First-principles data

Calculations on AgCuIn2Se4 in I-42m, tetragonal with HSE06+SOC yield an intrinsic electrical conductivity divided by the relaxation time at 300 K of 1.3e-05 ×10¹⁸ per Ω m s.

Calculations on BaYAgSe2S in Cmcm, orthorhombic with HSE06+SOC yield an undoped conductivity σ along lattice vector a divided by scattering time τ at 900 K of 1.5e-05 ×10¹⁸ per Ω m s, a relaxation-time-normalized electrical conductivity of the undoped crystal parallel to the b axis at 900 K of 8.6e-06 ×10¹⁸ per Ω m s and a relaxation-time-normalized electrical conductivity of the undoped crystal parallel to the c axis at 900 K of 5.6e-06 ×10¹⁸ per Ω m s.

With r2SCAN+SOC, we obtain for Ca3SnTe4 in P4/mmm, tetragonal (remark: The undoped crystal's own electrons and holes change the coefficient by 10 μV/K or more up to 10¹⁸ per cm³ at 900 K, and the second set's often at heavier doping and lower temperature too. Those values hang on the gap, and on giving electrons and holes the same relaxation time. r2SCAN usually makes a gap too narrow. HSE06 gives these bands a gap of 0.86 eV) an intrinsic electrical conductivity divided by the relaxation time at 300 K of 9.4e-06 ×10¹⁸ per Ω m s.

Calculations on Sr4Bi2S in Cmce, orthorhombic with r2SCAN+SOC (remark: The undoped crystal's own electrons and holes change the coefficient by 10 μV/K or more up to 10¹⁸ per cm³ at 900 K, and the second set's often at heavier doping and lower temperature too. Those values hang on the gap, and on giving electrons and holes the same relaxation time. r2SCAN usually makes a gap too narrow. HSE06 gives these bands a gap of 0.62 eV) yield a relaxation-time-normalized electrical conductivity of the undoped crystal parallel to the c axis at 300 K of 2.7e-06 ×10¹⁸ per Ω m s.

Calculations on Ca3TeS2 in P-3m1, trigonal with r2SCAN+SOC yield an undoped conductivity σ along lattice vector a divided by scattering time τ at 600 K of 2e-05 ×10¹⁸ per Ω m s and a relaxation-time-normalized electrical conductivity of the undoped crystal parallel to the c axis at 600 K of 1e-05 ×10¹⁸ per Ω m s.

Calculations on 4H-germanium with HSE06+SOC yield an undoped conductivity σ along lattice vector a divided by scattering time τ at 300 K of 4.6e-05 ×10¹⁸ per Ω m s, an undoped conductivity σ along lattice vector a divided by scattering time τ at 600 K of 0.025 ×10¹⁸ per Ω m s, an undoped conductivity σ along lattice vector a divided by scattering time τ at 900 K of 0.28 ×10¹⁸ per Ω m s, a relaxation-time-normalized electrical conductivity of the undoped crystal parallel to the c axis at 600 K of 0.0083 ×10¹⁸ per Ω m s and a relaxation-time-normalized electrical conductivity of the undoped crystal parallel to the c axis at 900 K of 0.15 ×10¹⁸ per Ω m s.

Calculations on foordite tin niobate with r2SCAN+SOC yield an intrinsic conductivity normalised by the scattering time τ along the axis of highest σ at 900 K of 0.00015 ×10¹⁸ per Ω m s, an electrical conductivity divided by relaxation time (undoped, second-best conducting axis, 900 K) of 5.2e-05 ×10¹⁸ per Ω m s and an undoped electrical conductivity normalised by relaxation time τ (third principal axis, 900 K) of 5.1e-05 ×10¹⁸ per Ω m s.

With r2SCAN+SOC, we obtain for Ba2Ca2Sb2S in I4/mmm, tetragonal (remark: The undoped crystal's own electrons and holes change the coefficient by 10 μV/K or more up to 10¹⁸ per cm³ at 900 K, and the second set's often at heavier doping and lower temperature too. Those values hang on the gap, and on giving electrons and holes the same relaxation time. r2SCAN usually makes a gap too narrow. HSE06 gives these bands a gap of 0.88 eV) an intrinsic electrical conductivity divided by the relaxation time at 300 K of 1.9e-06 ×10¹⁸ per Ω m s.

Calculations on Sr5Bi2OS in P4/mmm, tetragonal with HSE06+SOC yield an undoped conductivity σ along lattice vector a divided by scattering time τ at 600 K of 0.00072 ×10¹⁸ per Ω m s, an undoped conductivity σ along lattice vector a divided by scattering time τ at 900 K of 0.024 ×10¹⁸ per Ω m s, a relaxation-time-normalized electrical conductivity of the undoped crystal parallel to the c axis at 600 K of 0.00020 ×10¹⁸ per Ω m s and a relaxation-time-normalized electrical conductivity of the undoped crystal parallel to the c axis at 900 K of 0.0068 ×10¹⁸ per Ω m s.

With HSE06+SOC, we obtain for Ba3TeS2 in P-3m1, trigonal an undoped conductivity σ along lattice vector a divided by scattering time τ at 900 K of 2.8e-05 ×10¹⁸ per Ω m s and a relaxation-time-normalized electrical conductivity of the undoped crystal parallel to the c axis at 900 K of 1.9e-05 ×10¹⁸ per Ω m s.

With HSE06+SOC, we obtain for BaSr2Te3 in P-3m1 an undoped conductivity σ along lattice vector a divided by scattering time τ at 900 K of 2.4e-05 ×10¹⁸ per Ω m s and a relaxation-time-normalized electrical conductivity of the undoped crystal parallel to the c axis at 900 K of 2.3e-05 ×10¹⁸ per Ω m s.

Calculations on Sb2TeSe2 in R-3m, rhombohedral with HSE06+SOC yield an intrinsic electrical conductivity divided by the relaxation time at 600 K of 0.037 ×10¹⁸ per Ω m s and an intrinsic electrical conductivity divided by the relaxation time at 900 K of 0.44 ×10¹⁸ per Ω m s.

With r2SCAN+SOC, we obtain for SrYCuTe3 in Cmcm, orthorhombic (remark: The undoped crystal's own electrons and holes change the coefficient by 10 μV/K or more up to 10¹⁹ per cm³ at 900 K, and the second set's often at heavier doping and lower temperature too. Those values hang on the gap, and on giving electrons and holes the same relaxation time. r2SCAN usually makes a gap too narrow. HSE06 gives these bands a gap of 0.97 eV) a relaxation-time-normalized electrical conductivity of the undoped crystal parallel to the c axis at 300 K of 3.1e-06 ×10¹⁸ per Ω m s.

With HSE06+SOC, we obtain for Cu2HgGeTe2S2 in Fmm2, orthorhombic a relaxation-time-normalized electrical conductivity of the undoped crystal parallel to the c axis at 300 K of 0.00027 ×10¹⁸ per Ω m s, a relaxation-time-normalized electrical conductivity of the undoped crystal parallel to the c axis at 600 K of 0.043 ×10¹⁸ per Ω m s and a relaxation-time-normalized electrical conductivity of the undoped crystal parallel to the c axis at 900 K of 0.34 ×10¹⁸ per Ω m s.

Calculations on Ba5Bi2OTe in P4/mmm, tetragonal with HSE06+SOC yield an intrinsic electrical conductivity divided by the relaxation time at 300 K of 0.00053 ×10¹⁸ per Ω m s, an intrinsic electrical conductivity divided by the relaxation time at 600 K of 0.063 ×10¹⁸ per Ω m s and an intrinsic electrical conductivity divided by the relaxation time at 900 K of 0.38 ×10¹⁸ per Ω m s.

With r2SCAN+SOC, we obtain for beta-gallium(II) sulfide an undoped conductivity σ along lattice vector a divided by scattering time τ at 900 K of 6.9e-05 ×10¹⁸ per Ω m s.

Calculations on ZnTaO3 in P-1, triclinic with r2SCAN+SOC yield an intrinsic electrical conductivity divided by the relaxation time at 900 K of 2.6e-05 ×10¹⁸ per Ω m s.

With r2SCAN+SOC, we obtain for Al5P3S3 in Pmm2, orthorhombic an intrinsic electrical conductivity divided by the relaxation time at 900 K of 4.6e-05 ×10¹⁸ per Ω m s.

Calculations on CaIn2P2 in P63/mmc, hexagonal with HSE06+SOC yield an undoped conductivity σ along lattice vector a divided by scattering time τ at 600 K of 6e-05 ×10¹⁸ per Ω m s, an undoped conductivity σ along lattice vector a divided by scattering time τ at 900 K of 0.0045 ×10¹⁸ per Ω m s, a relaxation-time-normalized electrical conductivity of the undoped crystal parallel to the c axis at 600 K of 0.00019 ×10¹⁸ per Ω m s and a relaxation-time-normalized electrical conductivity of the undoped crystal parallel to the c axis at 900 K of 0.013 ×10¹⁸ per Ω m s.

With HSE06+SOC, we obtain for Nb2FePtSn2 in I-42d, tetragonal an undoped conductivity σ along lattice vector a divided by scattering time τ at 600 K of 0.00049 ×10¹⁸ per Ω m s, an undoped conductivity σ along lattice vector a divided by scattering time τ at 900 K of 0.026 ×10¹⁸ per Ω m s, a relaxation-time-normalized electrical conductivity of the undoped crystal parallel to the c axis at 600 K of 0.00035 ×10¹⁸ per Ω m s and a relaxation-time-normalized electrical conductivity of the undoped crystal parallel to the c axis at 900 K of 0.016 ×10¹⁸ per Ω m s.

Calculations on BiInS3 in Pnma, orthorhombic with HSE06+SOC yield an undoped conductivity σ along lattice vector a divided by scattering time τ at 900 K of 6.5e-05 ×10¹⁸ per Ω m s, a relaxation-time-normalized electrical conductivity of the undoped crystal parallel to the b axis at 900 K of 0.00019 ×10¹⁸ per Ω m s and a relaxation-time-normalized electrical conductivity of the undoped crystal parallel to the c axis at 900 K of 9.2e-05 ×10¹⁸ per Ω m s.

Calculations on Y6Ge3S14 in P3 with HSE06+SOC yield an intrinsic electrical conductivity divided by the relaxation time at 900 K of 5.4e-05 ×10¹⁸ per Ω m s.

With HSE06+SOC, we obtain for Cu2MoTe4 in I-42m, tetragonal an intrinsic electrical conductivity divided by the relaxation time at 600 K of 0.0066 ×10¹⁸ per Ω m s and an intrinsic electrical conductivity divided by the relaxation time at 900 K of 0.13 ×10¹⁸ per Ω m s.

With HSE06+SOC, we obtain for TlScS2 in P63/mmc, hexagonal an undoped conductivity σ along lattice vector a divided by scattering time τ at 600 K of 2.4e-05 ×10¹⁸ per Ω m s and a relaxation-time-normalized electrical conductivity of the undoped crystal parallel to the c axis at 600 K of 6.3e-05 ×10¹⁸ per Ω m s.

With HSE06+SOC, we obtain for α-ZrNI in Pmmn an intrinsic electrical conductivity divided by the relaxation time at 900 K of 2.3e-05 ×10¹⁸ per Ω m s.

With r2SCAN+SOC, we obtain for KAuTe in P63/mmc, hexagonal (remark: The undoped crystal's own electrons and holes change the coefficient by 10 μV/K or more up to 10²⁰ per cm³ at 300 K, up to 10²⁰ at 600 K and up to 10²⁰ at 900 K, and the second set's often at heavier doping and lower temperature too. Those values, of which some even have their sign reversed, hang on the overlap, and on giving electrons and holes the same relaxation time. r2SCAN can close a real gap) a relaxation-time-normalized electrical conductivity of the undoped crystal parallel to the c axis at 600 K of 0.18 ×10¹⁸ per Ω m s.

Calculations on Li2ZnSnSe4 in Pc, monoclinic with r2SCAN+SOC yield an intrinsic electrical conductivity divided by the relaxation time at 900 K of 2.3e-05 ×10¹⁸ per Ω m s.

Calculations on Bi3AsS6 in P21/m with r2SCAN+SOC (remark: The undoped crystal's own electrons and holes change the coefficient by 10 μV/K or more up to 10¹⁸ per cm³ at 600 K and up to 10²⁰ at 900 K, and the second set's often at heavier doping and lower temperature too. Those values, of which some even have their sign reversed, hang on the gap, and on giving electrons and holes the same relaxation time. r2SCAN usually makes a gap too narrow. HSE06 gives these bands a gap of 0.95 eV) yield an intrinsic conductivity normalised by the scattering time τ along the axis of highest σ at 300 K of 7.5e-05 ×10¹⁸ per Ω m s and an electrical conductivity divided by relaxation time (undoped, second-best conducting axis, 300 K) of 1.4e-05 ×10¹⁸ per Ω m s.

With r2SCAN+SOC, we obtain for In2S3 in Cmc21 an intrinsic electrical conductivity divided by the relaxation time at 900 K of 0.00023 ×10¹⁸ per Ω m s.

Calculations on příbramite (CuSbSe2) in Pnma with r2SCAN+SOC (remark: The undoped crystal's own electrons and holes change the coefficient by 10 μV/K or more up to 10¹⁸ per cm³ at 600 K and up to 10²⁰ at 900 K, and the second set's often at heavier doping and lower temperature too. Those values, of which some even have their sign reversed, hang on the gap, and on giving electrons and holes the same relaxation time. r2SCAN usually makes a gap too narrow) yield an undoped conductivity σ along lattice vector a divided by scattering time τ at 300 K of 1.1e-05 ×10¹⁸ per Ω m s, a relaxation-time-normalized electrical conductivity of the undoped crystal parallel to the b axis at 300 K of 1e-05 ×10¹⁸ per Ω m s and a relaxation-time-normalized electrical conductivity of the undoped crystal parallel to the c axis at 300 K of 5.2e-06 ×10¹⁸ per Ω m s.

With HSE06+SOC, we obtain for AgPtAsS2 in Cmc21, orthorhombic an intrinsic electrical conductivity divided by the relaxation time at 300 K of 2.7e-06 ×10¹⁸ per Ω m s.

Calculations on BaSrCu2S2F2 in P4mm, tetragonal with r2SCAN+SOC yield an undoped conductivity σ along lattice vector a divided by scattering time τ at 900 K of 6.4e-05 ×10¹⁸ per Ω m s and a relaxation-time-normalized electrical conductivity of the undoped crystal parallel to the c axis at 900 K of 5.4e-06 ×10¹⁸ per Ω m s.